## ditantalum nitride (P-3m1, No. 164)
r²SCAN results
D_calc: 15.58 g/cm³
energy relative to competing phases: 122 meV per atom
E_coh per atom: 7.81 eV atom⁻¹
density of states at the Fermi level: 0.37 per eV per atom
expt.: Ta2N (P63/mmc): cohesive energy 7.98 eV per atom (atomization enthalpy at 298 K, thermochemical cycle); Ta2N (hexagonal): density 15.78 g/cm³

## Ag2GeSeTe2 (Cmc21, No. 36)
r²SCAN results
D_calc: 5.86 g/cm³
energy relative to competing phases: 31 meV per atom
E_coh per atom: 2.90 eV atom⁻¹

## C2Fe14Ga3Tb2 (C2/m, No. 12)
r²SCAN results
D_calc: 8.01 g/cm³
energy relative to competing phases: 89 meV per atom
density of states at the Fermi level: 0.53 per eV per atom

## Gd2Ni2Pb (Cmmm, No. 65)
r²SCAN results
D_calc: 10.02 g/cm³
energy relative to competing phases: 28 meV per atom
E_coh per atom: 4.51 eV atom⁻¹
density of states at the Fermi level: 0.66 per eV per atom

## GaO4ScZn (R3m, No. 160)
r2SCAN+rVV10 results
D_calc: 5.18 g/cm³
energy relative to competing phases: 38 meV per atom
E_coh per atom: 5.54 eV atom⁻¹

## Mg3MnTe4 (Pmm2)
r²SCAN results
D_calc: 3.98 g/cm³
energy relative to competing phases: 10 meV per atom
E_coh per atom: 3.12 eV atom⁻¹

## O3Rb2Sn2 (R-3m, No. 166)
r2SCAN+rVV10 results
D_calc: 4.78 g/cm³
energy relative to competing phases: -53 meV per atom
E_coh per atom: 4.07 eV atom⁻¹

## SnClF (Pnma)
rev-vdW-DF2 results
D_calc: 4.28 g/cm³
energy relative to competing phases: -9 meV per atom

## CaVO2 (C2/m)
r2SCAN+U results
D_calc: 4.36 g/cm³
energy relative to competing phases: 50 meV per atom

## BiCa2F (P4/nmm, No. 129)
r2SCAN+rVV10 results
D_calc: 5.36 g/cm³
energy relative to competing phases: 57 meV per atom
E_coh per atom: 4.19 eV atom⁻¹

## S2Sn2Te (Ama2, No. 40)
r2SCAN+rVV10 results
D_calc: 5.09 g/cm³
energy relative to competing phases: 151 meV per atom
E_coh per atom: 3.39 eV atom⁻¹
density of states at the Fermi level: 0.34 per eV per atom

## Cl7CsDy2 (Pnma, No. 62)
r2SCAN+rVV10 results
D_calc: 4.13 g/cm³
energy relative to competing phases: -23 meV per atom

## BaO3Zn2 (Cmc21, No. 36)
r²SCAN results
D_calc: 5.87 g/cm³
energy relative to competing phases: 8 meV per atom
E_coh per atom: 4.30 eV atom⁻¹

## chalcopyrite LiInTe2 (I-42d)
r²SCAN results
D_calc: 4.69 g/cm³
energy relative to competing phases: -39 meV per atom
E_coh per atom: 2.91 eV atom⁻¹
expt.: density 4.87 g/cm³ (tetragonal)

## AlCu2InSSe3 (P1, No. 1)
r²SCAN results
D_calc: 5.04 g/cm³
energy relative to competing phases: 25 meV per atom
E_coh per atom: 3.73 eV atom⁻¹

## rock-salt CaO (Fm-3m)
r2SCAN+rVV10 results
D_calc: 3.41 g/cm³
energy relative to competing phases: -976 meV per atom
E_coh per atom: 5.81 eV atom⁻¹
expt.: density 3.32 g/cm³ (lime, cubic), cohesive energy 5.5 eV per atom (from formation heats)

## Ni8Pd3As4 (Fm-3m)
r²SCAN results
D_calc: 9.75 g/cm³
energy relative to competing phases: -15 meV per atom
E_coh per atom: 4.33 eV atom⁻¹
density of states at the Fermi level: 0.29 per eV per atom

## Ba5Sb3 (P63/mcm, No. 193)
r²SCAN results
D_calc: 5.03 g/cm³
energy relative to competing phases: -33 meV per atom
E_coh per atom: 3.48 eV atom⁻¹
expt.: density 5.25 g/cm³ (Mn5Si3 type, X-ray diffraction)

## Sc2Si2O7 (P-1)
r²SCAN results
D_calc: 3.43 g/cm³
energy relative to competing phases: 96 meV per atom
E_coh per atom: 6.73 eV atom⁻¹
expt.: Sc2Si2O7 (C2/m): density 3.39 g/cm³

## HKO8P2V (Pc, No. 7)
r2SCAN+U results
D_calc: 2.78 g/cm³
energy relative to competing phases: 69 meV per atom

## GeO4Si (P3121, No. 152)
r²SCAN results
D_calc: 3.50 g/cm³
energy relative to competing phases: 41 meV per atom
E_coh per atom: 5.70 eV atom⁻¹

## AlOY3 (Pm-3m, No. 221)
r²SCAN results
D_calc: 4.89 g/cm³
E_coh per atom: 5.24 eV atom⁻¹
density of states at the Fermi level: 0.574 per eV per atom

## Al3Fe3Tc2 (Immm, No. 71)
r²SCAN results
D_calc: 6.99 g/cm³
energy relative to competing phases: 169 meV per atom
E_coh per atom: 4.83 eV atom⁻¹
density of states at the Fermi level: 0.51 per eV per atom

## Er2Mg2Rh (I4/mmm, No. 139)
r²SCAN results
D_calc: 6.98 g/cm³
energy relative to competing phases: 19 meV per atom
density of states at the Fermi level: 0.63 per eV per atom